| Formula | Space group | System | Functional | Remark | Result |
|---|---|---|---|---|---|
| Ca4LaSe5 | I4/mmm | (001) surface, 14.8 Å film | hybrid DFT (HSE06) | doubtful: it includes the strain energy of another functional's geometry | surface energy per unit area 0.4 J/m² |
| Al4AsP3 | P3m1, no. 156 | - | hybrid DFT (HSE06) | - | average volume per atom 21 Å^3/atom |
| Al2PAs | C2/m | - | DFT (r2SCAN) | - | unit-cell edge length a 13.23 Å; b lattice parameter 3.678 Å; unit-cell parameter c 6.375 Å |
| 1T-CS2Ta2 | P-3m1, no. 164 | isolated sheet, 1L nanosheet | HSE06+D3(BJ) | doubtful | work function φ 5.6 eV |
| Al2Co5Cu3 | Pm, no. 6 | - | DFT (PBEsol) | - | average volume per atom 11 Å^3/atom |
| BiLa3NP(010) surface | P21/m, no. 11 | film 8.6 angstroms in thickness | hybrid DFT (HSE06) | doubtful: it includes the strain energy of another functional's geometry | surface energy per unit area 0.9 J/m² |
| Al2As3Ga3P2 | Cm, no. 8 | neutral Al on the As site (next to 3 Al and 1 Ga), supercell of 30 atoms | HSEsol | doubtful: the moment doesn't fit the electron count, so bands are partly filled on this k-mesh | calculated widest gap in the density of states around EF 0.638 eV; calculated energy of the lowest unoccupied state relative to the highest occupied state 0.000 eV; net spin magnetization integrated over the cell 1.5 Bohr magnetons; largest single-site spin moment (m_max) 0.220 Bohr magnetons |
| CHf2Mg | R-3m, no. 166 | - | DFT (r2SCAN) | - | average volume per atom 18 Å^3/atom |
| CoRh2W | - | (100)-oriented film, film thickness ca. 8 Å, {0001} surface in the underlying hexagonal setting, Mo substitution at the outermost Co positions | DFT (PBEsol) | - | calculated band gap 0.0 eV |
| AlCoIn2Ir2Ti3 | Amm2, no. 38 | - | MACE-MPA-0 (machine-learned potential) | - | average volume per atom 16 Å^3/atom |
| CoNiCuAl | F-43m | (110) surface, 7.9 Å film | DFT (r2SCAN) | - | net spin moment 0.4 μB/atom |
| AlO6Ta2 | P42/mnm, no. 136 | - | hybrid DFT (HSE06) | - | calculated band gap 0.0 eV |